Calculations on the (Ba_Hf–Sn_Hf) defect complex in monoclinic HfO₂ (space group #14) (in the q = -2 charge state) with r2SCAN yield a Bader charge on a single O atom at 1.1 Å from the defect centre of -1.30 e, a Bader charge on a single O atom at 2.1 Å from the defect centre of -1.32 e, a Bader charge on a single O atom at 2.2 Å from the defect centre of -1.31 e, a Bader charge on a single O atom at 2.8 Å from the defect centre of -1.33 e, a 2-atom average of the Hf net atomic charge (Bader) at 3.0 Å from the defect center of 2.62 e and a Bader charge on a single O atom at 3.1 Å from the defect centre of -1.36 e.
With BEEF-vdW on rev-vdW-DF2 geometries, we obtain for an ordered monolayer of the phosphonic acid C2H7O3P (R-PO(OH)2 → RPO3H* + ½ H2, R = ethyl) on pristine Ag(111) (grafting density 3.97 molecules/nm², 2 per simulation cell) (remark: this kind of calculation missed its lab check; such changes were mostly too negative) a work function shift relative to the uncoated surface of -0.43 eV.
With HSE06, we obtain for zinc on the aluminum site near the interface of a-Al₂O₃ on a-InGa₃Zn₂O₈ (0.7 Å deep in the a-Al₂O₃ layer measured from interface 1, bonded to 6 O) (remark: one site in one model; the glass itself may hold the carrier; involves a charge at which the stack's own anions bond to each other; not converged with the cell's size; this method missed its lab check; includes rebonding) a mass-weighted displacement ΔQ between charge states +1 and 0 of 5.6 amu^½ Å.
With r2SCAN, we obtain for a free-standing 1.17 nm thick (10-10) film of Pd₂Al₃ (space group #164) (10 atomic layers, Al-terminated on both sides, T = 300 K, transport along [1-210]) (remark: not checked against measurements) a conductance per unit width in the ballistic limit (Fermi energy shifted by -0.2 eV) of 6.74 G₀/nm, a conductance per unit width in the ballistic limit (Fermi energy shifted by -0.1 eV) of 6.60 G₀/nm, a conductance per unit width in the ballistic limit (Fermi energy shifted by +0.1 eV) of 6.65 G₀/nm and a conductance per unit width in the ballistic limit (Fermi energy shifted by +0.2 eV) of 7.64 G₀/nm.
With rev-vdW-DF2 on r²SCAN+rVV10 geometries, we obtain for one triplet O2 molecule in a-HfAl₂O₅ (at one cell's bottleneck, in a ring of 3 Al, 2 Hf and 5 O atoms, centred 1.55 Å from the nearest atom of the undisturbed glass, closest contact O to Al 2.09 Å) (remark: not checked against measurements; a learned potential made the glass; bonds of the glass change; the search can miss sites where the gas takes an electron or reacts; for the intact gas, which may also react with the glass; the gas is partly an ion, which semilocal DFT favours; the barrier is only a lower bound for its path; a lower path may be missing) a permeation activation energy EP (maximum along the most favorable pathway through the glass, measured from the free gas) of 3.54 eV and a percolation barrier for diffusion through the glass, measured from the deepest site of 2.84 eV.
With B3LYP-D4/C-PCM, we obtain for the saddle point for cleavage of the V-O bond of the VO(OH)₂-OVO(OH)₂ model cluster of V₂O₅ by H2O, in aqueous solution (3 further explicit waters, in pure water, hydrolysis; at this point: V-O breaks) a magnitude of the unstable-mode frequency of 56 cm⁻¹.
With r2SCAN, we obtain for Be on B's site next to C on B's site in h-BN (space group P63/mmc) (at the measured lattice, charge -1, Cs symmetry, atom: the defect's C, with 3 N as neighbours) a highest single-atom vibrational wavenumber with all other atoms frozen of 1189 cm⁻¹, an Einstein wavenumber along the intermediate principal axis (all other atoms fixed) of 1096 cm⁻¹ and a single-atom vibrational frequency in the softest direction with all other atoms frozen of 99 cm⁻¹.
With r²SCAN on HSE06 geometries, we obtain for the (Mg_C–V_C) defect complex in cubic diamond (C) (charge state +1, total spin 3/2, point group close to C2h) (remark: such values missed their lab check; a state with opposed spins is lower; the ground state is unsure; not corrected for spin contamination; values under 150 MHz may be the supercell's) a spin-spin contribution to the zero-field splitting D of -766 MHz and a spin-spin ZFS parameter abs(ESS) of 74 MHz.
Calculations on gaseous Me2C=CH2 (name: isobutene) with binary-encounter-Bethe (BEB) theory on G0W0 levels//ωB97X-D3(BJ) (remark: this method missed its lab check) yield a maximum total electron ionization cross section σ_max of 11.2 Å².
With ωB97X-D3(BJ), we obtain for the reactant complex of the gas-phase silylation Sc(N(CH3)2)3 + SiH4 → Sc(N(CH3)2)2(SiH3) + HN(CH3)2 (spin multiplicity 1) a length of the Sc–N bond that is cleaved in the reaction of 2.04 Å, a bond order (Mayer) of the Sc–N bond broken on going from reactants to products of 0.72, a length of the H–Si bond that is cleaved in the reaction of 1.48 Å, a bond order (Mayer) of the H–Si bond broken on going from reactants to products of 0.95, a Sc–Si separation for the bond created by the reaction of 2.98 Å and a Mayer bond order of the new Sc–Si bond made by the reaction of 0.21.
Calculations on CH₃CHO(ads) → CH₃CO(ads) + H(ads) on RuAl(110) with mixed Al/Ru termination with harmonic transition-state theory on rev-vdW-DF2 (remark: this method missed its lab check on barriers) yield a log10 of the forward rate coefficient in s⁻¹ at 200 °C of 13.0, a log10 of the forward rate coefficient in s⁻¹ at 300 °C of 13.0, a log10 of the forward rate coefficient in s⁻¹ at 400 °C of 13.0, a log10 of the backward rate constant in site⁻¹ s⁻¹ at 300 °C and unit coverages of 7.1 and a log10 of the reactive sticking probability at 300 °C of 0.0.
Calculations on the reaction NiCp(NO)* → Ni(Cp)* + NO* on Si-terminated NiSi2(111) precovered with 5.2 I per nm² (lateral cell area: 1.15 nm²) with r²SCAN+rVV10//rev-vdW-DF2 (remark: the same calculation in rev-vdW-DF2 missed its lab check on clean surfaces' barriers) yield a transition-state energy referenced to the vapor-phase reactant of -0.48 eV.
With optB86b-vdW on r²SCAN geometries, we obtain for vacancy-mediated migration of Zn in NbN (space group #187) (on the Nb sublattice, in a pair with one Nb vacancy) (remark: not checked against measurements; activation energies built on it missed their lab check) an in-plane migration barrier, (001) plane of 2.47 eV, an upper bound on the migration barrier for three-dimensional diffusion of 3.60 eV and a highest saddle-point energy for solute jumps, relative to the most stable solute–vacancy pair of 0.83 eV.
Calculations on the (Mg_Ga–O_P) defect complex in 3C-GaP (charge -1, spin 1/2, about Cs symmetry, nucleus: Ga with 3 P at 2.36 to 2.38 Å, with the most spin) with HSE06 (remark: the isotropic part lacks core polarization) yield a ⁶⁹Ga A-tensor eigenvalue of least magnitude of 1848 MHz, an intermediate-magnitude principal value of the ⁶⁹Ga hyperfine tensor of 1851 MHz and a principal value of A(⁶⁹Ga) with the greatest magnitude of 2109 MHz.
Calculations on the (Mg_Si–Mg_Si) defect complex in 4H-SiC (space group #186) (Si h site and Si k site, spin polarization 2 μB at q=0, 3 μB at q=-1, metastable atomic arrangement at q=0) with DD-r²SCAN (remark: may be a broken-symmetry spin state; the spin is unsure; such barriers missed their lab check, and real ones can be far lower) yield a ΔEb for h⁺ capture (Marcus), initial charge state -1 of 0.14 eV.
Calculations on the band of the Si-O stretch of OH bonded to Si (mixed with the bend of OH bonded to Si; motion of the slab's own bonds; one mode per cell) at the reacting site after the step O-MoOCl3* + H2S → O-MoOCl2(SH)* + HCl (earlier: MoOCl4 binds at O-H and loses Cl as HCl) on α-cristobalite SiO₂(101) surface with 4.9 single silanol groups per nm² (A_cell = 1.6 nm²) with r²SCAN+rVV10 (remark: not checked against measurements; the product may have lower forms) yield an infrared intensity per cell for polarization perpendicular to the surface of 7.7 km/mol.
Calculations on nickel at the coincidence-lattice interface between the (111) face of Cu and the (0001) face of Ti (one impurity atom per 0.66 nm², near-coincidence match of 4:3 surface cells, in-plane rotation 30°, misfit accommodated by straining the titanium -0.6% and -0.6%) with PBEsol (remark: the same calculation in r2SCAN missed its lab check; an idealized interface, with no sites tried inside the Ti; the conductor would break within itself first) yield a Δ(2γ_int) per solute atom in the Rice-Wang model, solute on the Ti fracture surface (negative = embrittling) of 0.12 eV.
With RPBE, we obtain for Sb diffusion along the Σ5 (310)[001] symmetric tilt grain boundary in fcc Rh (remark: the same calculation in r2SCAN missed its lab check) a Sb–V pair migration energy along [001] (Rh sites) of 1.18 eV, a Sb–V pair migration energy along [1-30] (Rh sites) of 1.21 eV and a Sb interstitial/interstitialcy migration energy, [1-30] direction of 0.57 eV.
With ωB97M-V/SMD//B3LYP-D4, we obtain for NH₃-assisted hydrolysis of the Si–N bond in the silicon nitride cluster model Si(OH)₂F-NHSiH₃ in aqueous solution (3 extra explicit H2O, [etchant] = 1 M, associative pathway) (remark: this method missed its lab check; ωB97M-V's Si-N barriers are far below those from measured etch rates) a Gibbs free energy barrier at 25 °C (largest rise from the reactants or any preceding minimum) of 36.4 kJ mol⁻¹, a log10 of the per-bond transition state theory rate in s⁻¹ at 25 °C in 1 M etchant of 6.4 and a decimal logarithm of the second-order Eyring rate coefficient per bond in dm³ mol⁻¹ s⁻¹ at 25 °C and infinite dilution of 6.4.
With rev-vdW-DF2, we obtain for the COOH–TiSi₂(131) adsorption system (Strukturbericht C54 substrate, Si/Ti termination, Miller indices in the a < b < c setting) (remark: this method missed its lab check) a formation energy (gas-phase references: H₂O, CH₄, H₂) of 0.62 eV.
Calculations on the aqueous AlF₂(H₂O)-OAl(OH)₂(H₂O) + OH⁻ reaction (Al–O cleavage, Al₂O₃ cluster model) (3 additional explicit water molecules, 1 M etchant, hydrolysis) with LC-ωPBE-D3(BJ)/SMD//B3LYP-D4 (remark: this method missed its lab check; includes the metal's uptake of water; the metal may hold too few waters; forms with a further bridge, which can be much lower, were left out) yield a reactant-complex free energy at 25 °C, referenced to the free reactants of -55.0 kJ mol⁻¹.
Calculations on Sb on Nb's site at the 1/2⟨111⟩ screw dislocation in Nb (space group Im-3m) (Burgers vector 1/2⟨111⟩, line along ⟨111⟩, one defect per 8.5 Å of line) with RPBE on PBEsol geometries (remark: the same calculation in r2SCAN missed its lab check in other metals; only the best place tried, as it's hardly bound or is repelled) yield a segregation energy to the dislocation, sign chosen so that positive means attraction of 0.04 eV.
With ωB97M-V//ωB97X-D3(BJ), we obtain for the product complex of the gas-phase reaction CoCp2 + SiF(OSiH3)3 → CoCpF + Si(OSiH3)3(cyclo[CHCHCHCHCH]) (doublet; second reactant: a molecular model of a fluoride; surface modeled: silica) (remark: not checked against measurements) a H(298 K) − ΣH(free reactants, 298 K) of 130.4 kJ mol⁻¹.
Calculations on F on O's site next to Zn on Sn's site in rutile SnO2 (space group P42/mnm) (charge 0, spin 1/2, about Cs symmetry, nucleus: Sn with 6 O at 2.06 to 2.07 Å, 4.81 Å from the atom with the most spin, mean of 2 alike) with r²SCAN on HSE06 geometries yield a net spin within the atom's Voronoi cell of 0.000 electrons.
Calculations on an O atom (bonded to 2 In and 1 Ga; 3.06 Å from the defect) at interstitial H (charge +1; as a hydroxyl; nearest metals In at 2.5 Å, Ga at 2.7 Å, In at 2.7 Å, In at 2.8 Å and Ga at 2.9 Å) in non-crystalline In-Ga oxide of metal composition In:Ga = 1:1 with r2SCAN (remark: such values missed their lab check; a learned potential made the glass) yield a C_Q(¹⁷O) of 4.82 MHz and an asymmetry ηQ of the quadrupole coupling tensor of 0.64.
With ωB97X-D3(BJ), we obtain for the transition state of the gas-phase ligand exchange Ni(CH2CHCH2)Cp + SiF4 → NiCpF + SiF3CH2CHCH2 (triplet pathway, step 1 of 2) an abs(ν_imag) of 177 cm⁻¹, a Hirshfeld group charge Q of the atoms originating from the first reactant of 0.16 e and a summed atomic spin populations Σρ_spin of the reactant 1 fragment of 1.96.
Calculations on dissolved Fe in WC (space group #187) (chemical potentials bounded by the elemental phases or spontaneous vacancy formation, competing compounds not considered) with r2SCAN (remark: this method missed its lab check; this route is in doubt) yield an equilibrium activation energy for diffusion by the C vacancy mechanism, relative to its most stable site (W-rich limit) of 8.11 eV and an equilibrium activation energy Q for diffusion via C vacancies in the C-rich limit, measured from its lowest-energy site of 9.49 eV.
Calculations on an O atom (bonded to 1 Ga and 2 Zn; 3.45 Å from the defect) at an O vacancy (charge 0; the missing O was bonded to 2 Ga and 1 Zn; nearest metals Ga at 1.7 Å, Zn at 1.9 Å, Ga at 2.9 Å, Ga at 3.0 Å and Ga at 3.6 Å) in amorphous Ga-Zn oxide (Ga:Zn = 1:1) with r2SCAN (remark: not checked against measurements; a learned potential made the glass; includes a lasting rearrangement of the glass; with the core hole its sign may differ) yield an initial-state O 1s core-level binding energy shift relative to the O average in the defect-free film of -0.15 eV and a change in the atom's initial-state O 1s binding energy on introducing the defect of 0.14 eV.
Calculations on an O atom (bonded to 4 Zn; 2.44 Å from the defect) at interstitial H (charge -1; as H on metal; nearest metals Zn at 1.6 Å, Zn at 1.7 Å, Zn at 2.8 Å, Zn at 2.8 Å and Ga at 3.0 Å) in amorphous multicomponent oxide with In, Ga and Zn cations in a mole ratio of 2:1:3 with LAK on r²SCAN geometries (remark: such values missed their lab check; a learned potential made the glass; usually not the lowest form at this charge) yield a C_Q(¹⁷O) of -2.57 MHz.
Calculations on the reaction Al-O + HF → Al-F + H-O of one molecule with one Al-O bond in amorphous MgAl2O4 (at one 1.77 Å bond picked as typical, with the attacked Al bonded to 4 O, and the leaving O to 1 Al and 3 Mg at angles of 104°, 115° and 128° to the bond) with r²SCAN+rVV10 (remark: a learned potential made the glass; other bonds change too; the molecule falls apart with no barrier; the attacked bond doesn't fully break) yield a ZPE correction to the reaction energy (from the gas-phase molecule and pristine glass) of 0.13 eV.
With PBEsol, we obtain for the (Al_Ge–C_Ge) defect complex in alpha-Ge (at the experimental lattice parameters, charge state -1, C_3v symmetry) an Al-C bond distance at the defect in the 64-site cell with one k-point of 2.059 Å.
Calculations on the (W_Hf–Y_Hf) defect complex in ordered Hf₀.₅Zr₀.₅O₂ (space group #7) (polar orthorhombic phase, Hf and Zr in alternate (001) planes, charge 0, spin 1/2, about C1 symmetry, nucleus: W with 7 O at 1.89 to 2.25 Å, part of the defect and with the most spin) with HSE06 (remark: transition-metal guests' couplings missed their lab check; the orbital term is left out, and may be large; the isotropic part lacks core polarization; in a test radical the isotropic part was over 25% off the all-electron value) yield a ¹⁸³W anisotropic HFCC (A∥ − A_iso)/2 of -33.0 MHz.